Ni_Mn in theta-manganese mononitride (I4/mmm) (substituted fraction x = 1/16) was studied in BEEF-vdW (remark: doubtful), where its total magnetic moment per cell equals 4.199 Bohr magnetons. Within DFT-r2SCAN, Er substituting for In in InVO4-V (1/4 substitution) is found to have a total magnetic moment per cell of 3 Bohr magnetons and a maximum local spin moment of 2.926 Bohr magnetons. Within r2SCAN+D3(BJ), Va_I⁰ (site 1 of 2) in β-bismuth(I) iodide (cell size N_atoms = 24) is found to have a total magnetic moment per cell of 0.999 Bohr magnetons and a maximum local spin moment of 0.152 Bohr magnetons. H_i⁰ in Ti2Fe3Sb2 (R3m) (cell size N_atoms = 28) was studied in mBJ (remark: doubtful: the run may have ended in a false, metastable or unconverged electronic or spin state), where its total magnetic moment per cell equals 12.96 Bohr magnetons and its maximum local spin moment equals 2.201 Bohr magnetons. Within GAM, Cd_Ag in Ag3VS3Se (R3m) (substituted fraction x = 1/12) is found to have a total magnetic moment per cell of 1.001 Bohr magnetons and a maximum local spin moment of 0.905 Bohr magnetons. Cl_S (site 2 of 4) in SrB2S4 (Cc) (substituted fraction x = 1/24) was studied in DFT-PBEsol, where its total magnetic moment per cell equals 1 Bohr magnetons and its maximum local spin moment equals 0.199 Bohr magnetons. Within DFT (LDA), a neutral As vacancy (site 3 of 7) in In5Ga2As7 (R3m) (42-atom cell) (remark: doubtful) is found to have a total magnetic moment per cell of 0.170 Bohr magnetons and a maximum local spin moment of 0.035 Bohr magnetons. Va_Se⁰ (site 1 of 2) in Cu2FeSiSe4 (Fmm2) (cell size N_atoms = 32) was studied in vdW-DF-cx, where its total magnetic moment per cell equals 0.007 Bohr magnetons and its maximum local spin moment equals 3.286 Bohr magnetons. Within DFT-PBEsol, Ag substituting for Cd in cubic RbCdF3 (Pm-3m) (1 in 7) is found to have a total magnetic moment per cell of 1 Bohr magnetons and a maximum local spin moment of 0.513 Bohr magnetons. Within DFT-HSE06, Xe_i⁰ in MgFeCo3O8 (R-3m) (cell size N_atoms = 26) is found to have a total magnetic moment per cell of 6 Bohr magnetons and a maximum local spin moment of 3.883 Bohr magnetons. Within r2SCAN+D3(BJ), Va_N⁰ in Ca2NI (P63/mmc) (cell size N_atoms = 32) (remark: doubtful: the moment doesn't fit the electron count, so bands are partly filled on this k-mesh) is found to have a total magnetic moment per cell of 0.567 Bohr magnetons and a maximum local spin moment of 0.022 Bohr magnetons. Within DFT-PBEsol, O_N in manganese gallium nitride (R-3m) (substituted fraction x = 1/7) is found to have a total magnetic moment per cell of 19.17 Bohr magnetons and a maximum local spin moment of 0.891 Bohr magnetons. Within DFT-PBEsol, Mn substituting for Cd (next to 3 S and 1 Te) in Cd3S2Te (Cm) (1 in 15) is found to have a total magnetic moment per cell of 5 Bohr magnetons and a maximum local spin moment of 4.128 Bohr magnetons. Within DFT-PBEsol, Ta_V (site 2 of 2) in V4MnIr5 (P4/mmm) (doped with 12.5% tantalum) (remark: doubtful) is found to have a total magnetic moment per cell of 2.773 Bohr magnetons and a maximum local spin moment of 1.478 Bohr magnetons. P substituting for Se in skippenite (Bi2Se2Te) (R-3m) (1 in 14) was studied in DFT (LDA) (remark: doubtful), where its total magnetic moment per cell equals 0.000 Bohr magnetons and its maximum local spin moment equals 0.000 Bohr magnetons. Within HSE06+D3(BJ), P substituting for S (site 1 of 7) in Hf3ZrS7Se (P3m1) (1 in 28) (remark: doubtful) is found to have a total magnetic moment per cell of 0.000 Bohr magnetons and a maximum local spin moment of 0.000 Bohr magnetons. Within DFT (LDA), Ir_Pd in ZrPd2O6 (P-31m) (substituted fraction x = 1/6) is found to have a total magnetic moment per cell of 0.998 Bohr magnetons and a maximum local spin moment of 0.515 Bohr magnetons. Within rVV10, a neutral Nb-on-As antisite in AsNbO4 (P-1) (36-atom cell) is found to have a total magnetic moment per cell of 2 Bohr magnetons and a maximum local spin moment of 0.470 Bohr magnetons. Within DFT-r2SCAN, Te_I (site 1 of 2) in ordered Ba0.5Sr0.5TlI3 (R3) (doped with 8.33% tellurium) is found to have a total magnetic moment per cell of 1 Bohr magnetons and a maximum local spin moment of 0.464 Bohr magnetons. Within DFT-PBEsol, Li_Si in 3C-carborundum (substituted fraction x = 1/27) (remark: doubtful: two programs disagree under PBEsol) is found to have a total magnetic moment per cell of 0.185 Bohr magnetons. N substituting for O (site 1 of 2) in Na3Ca2TaO6 (Fddd) (1 in 12) was studied in DFT-r2SCAN, where its total magnetic moment per cell equals 1 Bohr magnetons and its maximum local spin moment equals 0.695 Bohr magnetons. Within DFT (LDA), W_Hg in wurtz-stannite Cu2HgSiSe4 (substituted fraction x = 1/4) is found to have a total magnetic moment per cell of 1.904 Bohr magnetons and a maximum local spin moment of 1.220 Bohr magnetons. Within DFT-r2SCAN, a neutral O vacancy (3-fold site) in Sc6IrO12 (R-3) (38-atom cell) is found to have a total magnetic moment per cell of 4 Bohr magnetons and a maximum local spin moment of 1.000 Bohr magnetons. Within DFT-PBEsol, Gd_W in Ba3W2O9 (R-3c) (substituted fraction x = 1/4) is found to have a total magnetic moment per cell of 4 Bohr magnetons and a maximum local spin moment of 6.689 Bohr magnetons. Va_In⁰ (site 3 of 6) in In3PAs2 (P3m1) (cell size N_atoms = 48) was studied in r2SCAN+rVV10 (remark: doubtful: the moment doesn't fit the electron count, so bands are partly filled on this k-mesh), where its total magnetic moment per cell equals 0.556 Bohr magnetons and its maximum local spin moment equals 0.121 Bohr magnetons. Within WC, Cr_Al in beta-aluminium titanate (Cmcm) (doped with 25% chromium) is found to have a total magnetic moment per cell of 3 Bohr magnetons and a maximum local spin moment of 2.588 Bohr magnetons. Mg_Bi (6-fold site) in Bi3SbO7 (P-1) (substituted fraction x = 1/12) was studied in DFT (LDA), where its total magnetic moment per cell equals 1 Bohr magnetons and its maximum local spin moment equals 0.181 Bohr magnetons. Within WC, Y_K⁰ (site 1 of 2) in K2YSbS4 (P2/m) (cell size N_atoms = 32) (remark: doubtful: the moment doesn't fit the electron count, so bands are partly filled on this k-mesh) is found to have a total magnetic moment per cell of 0.666 Bohr magnetons and a maximum local spin moment of 0.316 Bohr magnetons. A neutral Sn vacancy in Ni2ZrSnO6 (R3) (40-atom cell) was studied in GAM (remark: not the ground state; doubtful: the moment doesn't fit the electron count, so bands are partly filled on this k-mesh), where its total magnetic moment per cell equals 12.52 Bohr magnetons and its maximum local spin moment equals 1.488 Bohr magnetons. Sb_Se (site 1 of 3) in ordered InSe0.75S0.25 (Imm2) (substituted fraction x = 1/12) was studied in DFT (LDA) (remark: doubtful), where its total magnetic moment per cell equals 0.199 Bohr magnetons and its maximum local spin moment equals 0.073 Bohr magnetons. A neutral Al vacancy (site 5 of 6) in GaAl6N3P4 (R3m) (42-atom cell) was studied in DFT-PBEsol (remark: doubtful), where its total magnetic moment per cell equals 0.390 Bohr magnetons and its maximum local spin moment equals 0.034 Bohr magnetons. Sb_Mg in ordered Mg0.5Zn0.5Se (I-42d) (substituted fraction x = 1/8) was studied in DFT-PBEsol (remark: doubtful), where its total magnetic moment per cell equals 0.183 Bohr magnetons and its maximum local spin moment equals 0.044 Bohr magnetons.